Calculations on self-trapped holes (a peroxide at charge +2) in amorphous Ga-Zn oxide (Ga:Zn = 1:2) (Fermi level at the conduction band minimum, against the perfect film) with HSE06 (relaxed in HSE06) (remark: a learned potential made the glass; not checked against measurements, and a related check on crystals missed) yield a site-to-site standard deviation of the formation energy with E_F at the valence band maximum, q = +2 of 0.54 eV and a site-to-site standard deviation of the formation energy with E_F at the valence band maximum, q = +1 of 0.14 eV.